Task: estimate the r²SCAN + T-matrix and Boltzmann transport result for an Al substitutional on Mg (AlMg) in magnesium oxide (net charge +1 per defect, number density 1 x 10^20/cm^3, scattering by free charge carriers excluded) (remark: this method missed its lab check on dopants that give free carriers; the defect's scattering is probably a little low).
Answer: lattice thermal conductivity at 300 K with defect scattering from force-constant changes only 49.8 W m-1 K-1